* interstitial C at the Σ3 (112)[1-10] symmetric tilt grain boundary in CsCl-type NiAl, 4.98 solute atoms per nm²: r2SCAN meta-GGA minimum C-Ni distance 1.88 Å, minimum C-Al distance 2.00 Å, Bader partial charge on the C solute -1.90 e, expansion normal to the boundary relative to the clean boundary 0.27 Å
* amorphous Si$_3$N$_4$ with NH$_2$ and NH surface densities of 4.3 and 4.3 nm⁻², respectively, surface Si atom (bonded to 3 N, and to F of the adsorbate; 2.3 Å below the adsorbate-free surface's top heavy atom) beside reacted SiF4 (split into F3Si (on N) and F (on Si)), surface coverage 0.86 nm⁻²: r²SCAN+rVV10 (remark: one small patch, and a learned potential made the glass; the surface is metastable, as it has a lower form; other products may be lower) length of the shortest silicon–nitrogen bond 1.69 Å, distance from Si to its farthest bonded N neighbor 1.71 Å, d(Si–F_ads) 1.62 Å